DFT results

- Ga2BP2As (space group I-4m2, #119): PET-OMat-S (machine-learned potential) GH 54.40 GPa, VRH Young's modulus 135.8 GPa, elastic constant C11 168.7 GPa, elastic constant C12 36.06 GPa, elastic constant C13 60.46 GPa, elastic constant C33 156.5 GPa